Simulation summary

U₂N₂Te (I4/mmm, tetragonal)
functional: DFT (r2SCAN)
electron occupation of the 6d subshell per uranium atom: 1.9
U 6d-band center vs. E_F (occupied states): -4.21 eV
electron occupation of the 5f subshell per uranium atom: 2.8
U 5f-band center vs. E_F (occupied states): -1.20 eV
electron occupation of the 2p subshell per nitrogen atom: 3.7
N 2p-band center vs. E_F (occupied states): -3.93 eV

Pb₂VO₂(SeO₃)₂Cl (P2₁, monoclinic), single point on the r2SCAN geometry
functional: G0W0@r2SCAN
theoretical energy band gap: 3.03 eV
experiment: Pb2VO2(SeO3)2Cl (monoclinic): band gap = 2.41 eV

A-site-ordered perovskite NdCu₃Fe₄O₁₂, temp. 600 K
functional: r2SCAN+U
percentage of the inverse lifetime of heat-carrying phonons due to four-phonon collisions: 7
wave-like tunneling share of κ_L in percent: 14

LaRh₄O₈ (R3̄m, rhombohedral)
functional: hybrid DFT (HSE06)
maximum absolute site-projected moment within O spheres: 0.24 Bohr magnetons
maximum absolute site-projected moment within Rh spheres: 0.16 Bohr magnetons

V₂CoGe (P2₁/m, monoclinic)
functional: r2SCAN + spin-orbit coupling
orbital moment per Co atom for M ∥ [0.53 0 1]: 0.063 Bohr magnetons

CrSe3 (P21/m)
functional: r2SCAN + spin-orbit coupling
m_orb(Cr) for M ∥ b: 0.003 Bohr magnetons
orbital moment per Cr atom for M ∥ [1 0 0.91]: 0.006 Bohr magnetons

ordered ZnTe₀.₂Se₀.₈ (I4̄m2, tetragonal)
functional: HSE06 + spin-orbit coupling
intrinsic carrier conc. (T = 900 K): 1.9e+14 cm^-3

BaPtIn (P2₁3, cubic)
functional: DFT (r2SCAN)
EFG V_zz (Pt): 27.8 ×10²¹ V/m²
(V_xx − V_yy)/V_zz at the Pt site: 0.00